Computed values

GaAs, Mn on the Ga site (MnGa), charge 0, spin 2, about C3v symmetry, nucleus: As with 4 Ga at 2.45 to 2.46 Å, 6.2 Å from the atom with the most spin, mean of 3 alike by DD-PBE0 on HSE06 geometries -> quadrupole coupling eQVzz/h of ⁷⁵As 6.57 MHz, net spin on the atom (in its Voronoi cell) -0.019 electrons